Calculated properties

r2SCAN+rVV10//rev-vdW-DF2 predicts that adsorbed Al(Me-amd)(C2H5)2 on NiAl(110) with Al/Ni termination (Me-amd: N,N'-dimethylacetamidinate) (remark: the same calculation in rev-vdW-DF2 missed its lab check) has a ΔE_ads (negative for stable adsorption) of -1.64 eV and a formation energy relative to Al(s), CH4(g), NH3(g) and H2(g) of 5.37 eV.
PBE0-D3(BJ)//ωB97X-D3(BJ) gives the gas-phase ion-pair formation e⁻ + SiF3(OiPr) → SiF3⁻ + OiPr⁺ (rearranged) + e⁻ (remark: not checked against measurements) a 0 K thermochemical limit for the reaction of 8.55 eV.
r2SCAN + dilute-defect thermodynamics with r2SCAN vibrations predicts that Al_Au in Al2Au [Fm-3m] (remark: not checked against measurements) has a log10 of the equilibrium defect concentration per lattice site at 400 °C in the stoichiometric crystal of -10.1, a log10 of the equilibrium defect concentration per lattice site at 400 °C with 0.2 at.% excess Al of -2.7 and a log10 of the equilibrium defect concentration per lattice site at 400 °C with 0.2 at.% excess Au of -17.5.
PBEsol on r2SCAN+rVV10 geometries predicts that MgO (rock salt) ((001) film clamped to the lattice of NbN, space group I4/mmm, pseudocubic axes a ≤ b) (remark: not checked against measurements) has an average Born effective charge of Mg along the a axis of 2.01 e, a mean Mg BEC along b of 2.01 e, an average c-axis Born charge of magnesium of 1.94 e, an average Born effective charge of O along the a axis of -2.01 e, a mean O BEC along b of -2.01 e and an average c-axis Born charge of oxygen of -1.94 e.